According to AM05, monoclinic In₃GaAl₂As₆ (No. 8) has a calculated min. direct gap of 0.380 eV.

At the PBEsol level, orthorhombic ZrMoSi (No. 62) shows a volume of 16.5 Å3/atom.

According to evGW0@r2SCAN, trigonal Hg₂Cd₄S₃Se₃ (No. 156) has a calculated E_gap of 0.84 eV.

According to HSE06, α-cristobalite germanium dioxide (No. 92) (+3.6% shear, axes [100] and [001]) has an average nearest-neighbor distance of 1.735 Å, a shortest bond length from Ge to its first coordination sphere of 1.731 Å and a longest Ge bond length in the first coordination shell of 1.742 Å.

At the SCAN level, La2V2C3 (C2/m) (remark: doubtful: it includes the strain energy of another functional's geometry) shows a formation energy per atom of -0.44 eV per atom.

At the r2SCAN+D3(BJ) level, monoclinic Mo₃VS₂Se₆ (No. 6) (biaxially strained by -1.2% in the (001) plane) shows a longest V bond length in the first coordination shell of 2.462 Å and an ε_⊥ (normal to the (001) plane) of 0.540 %.

At the HSE06 level, orthorhombic Mg₃RuPd₂InPb₂ (No. 38) (at the lattice parameters of Mg₃RuPd₂InGe₂) shows a calculated E_gap of 0.00 eV.

According to rev-vdW-DF2, monoclinic SnPtS₂Te₂ (No. 10) (biaxially strained by +1.2% in the (001) plane) has an electronic density of states near the Fermi level (within about 0.2 eV) of 0.212 states/eV per atom, an elastic strain energy of 1.436 meV/atom and a mean in-plane normal stress in the tension-positive convention of 0.848 GPa.

According to PBEsol, cubic RhCu (No. 221) has a formation energy per atom of 0.18 eV per atom.

According to r2SCAN, monoclinic Y₃Ag₄Al₂ (No. 12) has a formation energy per atom of -0.39 eV per atom.

At the WC level, tetragonal Pb₂CdSnS₄ (No. 139) (remark: doubtful: it includes the strain energy of another functional's geometry) shows an energy relative to the P4mm ordering of -2.447 meV/atom.

According to r2SCAN, La3Ru2Ge3 (C2/m) has an incompressibility of 63 GPa.